Within DFT (PBE), LiIrAl2 (space group Fm-3m, no. 225) is found to have a formation enthalpy of -0.72 eV/atom.